PBE+D3(BJ) predicts that an isolated sheet of monoclinic Bi2S2Se [Pm] (1 layer thick) has a mean NN distance of 2.794 Å, a geometric thickness (center to center of the outermost atoms) of 6.961 Å, an a-axis length of 4.041 Å and a unit cell dimension b of 6.995 Å.